Computed values

amorphous Ni53B27Co20 by DFT (r2SCAN) (remark: a learned potential made the glass) -> density 8.186 g/cm3, mean coordination number ⟨r⟩ 11.9, average bond distance 2.350 Å, formation energy E_f -0.0742 eV/atom
Si-Al-O-N glass (cation ratio Si:Al = 53:47, N/(N+O) = 0.37) by r2SCAN+rVV10 (remark: a learned potential made the glass) -> density 2.935 g/cm3, Young's modulus of elasticity 162 GPa, mean number of nearest neighbours around a cation 4.19, average bond distance 1.763 Å, formation energy E_f -2.30 eV/atom
Hf0.74Ti0.15Sc0.11Ox glass by r2SCAN+rVV10 (remark: a learned potential made the glass) -> density 8.232 g/cm3, Young's modulus of elasticity 157 GPa, mean number of nearest neighbours around a cation 6.33, average bond distance 2.087 Å, formation energy E_f -3.68 eV/atom
HfTiZrOx glass (Hf:Ti:Zr = 52:26:22) by r2SCAN with HSE06's shift (remark: a learned potential made the glass) -> calculated band gap energy by the Tauc method 4.31 eV, refractive index (633 nm) 2.196
amorphous Hf35Zr29Al20Nb16 oxide by DFT (r2SCAN) (remark: a learned potential made the glass) -> DC dielectric constant 18.1
Hf0.63Zr0.16Sc0.14Y0.07Ox glass by r2SCAN with HSE06's shift (remark: a learned potential made the glass) -> calculated band gap energy by the Tauc method 5.31 eV, refractive index (633 nm) 2.120
Co–Fe–Mo–Nb glass (40 at.% Co, 38 at.% Fe, 12 at.% Mo and 10 at.% Nb) by DFT (r2SCAN) (remark: a learned potential made the glass) -> density 8.640 g/cm3, mean coordination number ⟨r⟩ 12.6, average bond distance 2.626 Å, formation energy E_f 0.150 eV/atom
In0.51Sn0.35Si0.14Ox glass by r2SCAN+rVV10 (remark: a learned potential made the glass) -> density 6.171 g/cm3, Young's modulus of elasticity 106 GPa, mean number of nearest neighbours around a cation 5.46, average bond distance 2.067 Å, formation energy E_f -1.94 eV/atom